First-principles data

| compound | symmetry | case | functional | CBM depth below vacuum [eV] |
|---|---|---|---|---|
| ordered Sn$_{0.25}$Si$_{0.75}$(100) | Pmmn | 10.1 Å layer with hydrogen surface passivation | MS-B86bl | 3.33 |
| Pb3S2Se | C2/c | (010) surface, 19.0 Å film | optB86b-vdW | 4.34 |
| Tl$_2$S$_2$Te(110) | Cmc2$_1$ | 11.9 Å thin film | HSE | 3.07 |
| barium magnesium fluoride (BaMgF$_4$) | Cmcm | (010) slab, 21.6 Å thin film | r2SCAN+SOC | 1.05 |
| La$_2$PdNiSb$_2$(11-20) | P-6m2 | 6.7 Å thin film | GGA-PBEsol | 3.69 |
| HfGeO4 | I41/amd | (110) surface, 11.8 Å film | optB86b-vdW | 4.37 |
| FrGaP(100) | Immm | 7.7 Å thin film | r2SCAN+SOC | 2.33 |
| HMnCl$_3$ | - | sheet | HSE | 2.71 |